Computed values

Task: estimate the LDA result for substitutional P on the Se site in HgSe (R3m, rhombohedral) (-1.2% biaxial strain in the (111) plane, 1/16 doping).
Answer: substitution energy 0.93 eV